Simulation summary

Formula & Symmetry & Theory & E(VB) − E(VB−1) [eV] \\
\hline
PdAl2Cl8 & P2_1/c & r2SCAN+rVV10 & 0.00 \\